tetragonal SiSnTe [P4/nmm, No. 129], Se dopant on a Te site (Se<sub>Te</sub>), 1 in 8
functional: rVV10
substitution energy E<sub>sub</sub>: -0.35 eV

monoclinic ordered Ge<sub>0.4</sub>Sn<sub>0.6</sub> [C2/m, No. 12], As dopant on a Ge site (As<sub>Ge</sub>) (site 1 of 2), 1 in 12
functional: LDA
substitution energy E<sub>sub</sub>: 0.24 eV

alpha-quartz silicon dioxide [P3<sub>1</sub>21, No. 152], Ge dopant on a Si site (Ge<sub>Si</sub>), 1 in 9
functional: MACE-MPA-0 (machine-learned potential)
substitution energy E<sub>sub</sub>: 3.68 eV

rhombohedral Al<sub>2</sub>BiLaO<sub>6</sub> [R32, No. 155], Ti dopant on a Bi site (Ti<sub>Bi</sub>), 1 in 4
functional: PBEsol
substitution energy E<sub>sub</sub>: -1.73 eV